{"compound": "amorphous MoO3 with 4.1 OH per nm² (a model of molybdenum's native oxide) versus amorphous SiO2 with 4.1 OH per nm²", "system": "initial uptake of (cyclopentadienyl)trimethoxohafnium with no inhibitor, precursor at 10 Pa", "method": "transition-state theory on HSE06-D3(BJ)//r²SCAN+rVV10 (no better than guessing on published processes)", "remark": "r2SCAN+rVV10 missed its lab check on sticking probabilities; first steps on ideal surfaces, not a film's selectivity; one patch of a glass that a learned potential made; the slab has a lower form; this approach missed its lab check on selectivity; uptake on oxidised Mo is rough", "log10 of the uptake rate on oxidised Mo over that on SiO2 (150 °C)": -0.1, "log10 of the uptake rate on oxidised Mo over that on SiO2 (250 °C)": -1.1, "log10 of the uptake rate on oxidised Mo over that on SiO2 (350 °C)": -1.9}